First-principles data

- Ga2SrS2Se2 [Cccm, no. 66], neutral Ga vacancy (V_Ga), 42-atom cell, chemical potentials of the pure elements: PET-OMat-S+D3(BJ) (machine-learned potential) E_form 3.97 eV
- Sn2In2CuAgS8 [Imm2, no. 44], neutral native Sn interstitial (Sn_i), 28-atom cell, chemical potentials of the pure elements: GGA-PBEsol E_form 0.72 eV
- Mo2Ge3 [C2/m], neutral Ge vacancy (site 3 of 3), 30-atom cell, Mo-rich: MACE-MPA-0 (machine-learned potential) E_form 2.34 eV
- WVNb2C3 [R3m, no. 160], neutral Nb-on-W antisite (Nb_W), 28-atom cell, chemical potentials of the pure elements: optB88-vdW (remark: doubtful: it includes the strain energy of another functional's geometry) E_form -1.57 eV
- RhTa2C [R-3m, no. 166], neutral C vacancy (V_C), 28-atom cell, chemical potentials of the pure elements: r2SCAN+SOC (remark: doubtful: it includes the strain energy of another functional's geometry) E_form 2.59 eV
- Pt12TaY3 [P4/mmm, no. 123], neutral Ta-on-Y antisite (Ta_Y) (site 2 of 2), 32-atom cell, chemical potentials of the pure elements: GGA-PBEsol E_form 1.17 eV
- NbTi3Ge5Si3 [P2, no. 3], neutral Ge vacancy (V_Ge) (next to 5 Ge, 2 Nb and 3 Ti), 36-atom cell, chemical potentials of the pure elements: PET-OMAD-S (machine-learned potential) E_form 1.63 eV
- TaCo2Al5 [I4/mmm], neutral Co vacancy, 40-atom cell, from the pure elements: GGA-PBEsol E_form 1.38 eV
- Mo2W2S5Te3 [Pm, no. 6], neutral W-on-Mo antisite (W_Mo) (next to 4 S and 2 Te), 24-atom cell, chemical potentials of the pure elements: DFT-LDA (remark: doubtful: it includes the strain energy of another functional's geometry) E_form 0.35 eV
- Ge3Si5 [P-4m2], neutral Si vacancy (next to 4 Si), 32-atom cell, Ge-rich: HSE06 hybrid DFT (remark: doubtful: it includes the strain energy of another functional's geometry) E_form 4.07 eV
- SnGe7 [Imm2], neutral Ge-on-Sn antisite, 32-atom cell, Ge-rich: GGA-PBEsol E_form 0.13 eV
- Sc2YMgO [P4/mmm, no. 123], neutral native Sc interstitial (Sc_i), 30-atom cell, chemical potentials of the pure elements: r2SCAN meta-GGA E_form 3.97 eV
- ordered Hf0.2Ti0.8C [I4/m, no. 87], neutral C vacancy (V_C) (next to 1 Hf and 5 Ti), 40-atom cell, chemical potentials of the pure elements: r2SCAN meta-GGA E_form 0.90 eV
- Al12V [Im-3, no. 204], neutral Al vacancy (Vac_Al), 52-site supercell, μ_Al at the Al-rich limit: r2SCAN meta-GGA (remark: doubtful) E_form 1.24 eV
- CrMoV2 [P4/mmm, no. 123], neutral Cr vacancy (Vac_Cr), 32-atom cell, chemical potentials of the pure elements: r2SCAN meta-GGA E_form 2.96 eV
- Ga3InP2Sb2 [P-4m2, no. 115], neutral In-on-Ga antisite (In_Ga) (next to 4 Sb), 32-atom cell, chemical potentials of the pure elements: PET-OMAD-S (machine-learned potential) E_form 0.38 eV
- K2NaI3 [Immm], neutral K vacancy, 30-atom cell, from the pure elements: GGA-PBEsol E_form 4.15 eV
- RbGeVCl6 [P312, no. 149], neutral native Ge interstitial (Ge_i), 27-atom cell, chemical potentials of the pure elements: r2SCAN meta-GGA E_form 0.91 eV
- Pt3Hf5 [I4/mcm, no. 140], neutral Pt-on-Hf antisite (Pt_Hf) (4-fold site), 32-site supercell, μ_Hf at the Hf-rich limit: mBEEF (remark: doubtful: it includes the strain energy of another functional's geometry) E_form 2.16 eV
- HgCa2Br6 [C2/m, no. 12], neutral Hg-on-Ca antisite (Hg_Ca), 27-atom cell, chemical potentials of the pure elements: r2SCAN+D4 (remark: doubtful: it includes the strain energy of another functional's geometry) E_form 5.42 eV
- TiZrSe3Te [Pm, no. 6], neutral Se vacancy (V_Se) (site 3 of 6), 24-atom cell, chemical potentials of the pure elements: rVV10 E_form 3.15 eV
- Ge9Si2C [P3m1], neutral Ge vacancy (site 2 of 9), 48-atom cell, from the pure elements: HSE06 hybrid DFT (remark: doubtful: it includes the strain energy of another functional's geometry) E_form 3.35 eV
- CuRbCl3 [C2/c, no. 15], neutral H in an interstitial position (H_i), 40-atom cell, chemical potentials of the pure elements: HSE06 hybrid DFT (remark: doubtful: it includes the strain energy of another functional's geometry) E_form 0.53 eV
- Sn5AlMn6Zr [P-6m2, no. 187], neutral Al-on-Sn antisite (Al_Sn) (site 3 of 4), 39-atom cell, chemical potentials of the pure elements: DFT-LDA (remark: doubtful: it includes the strain energy of another functional's geometry) E_form -0.01 eV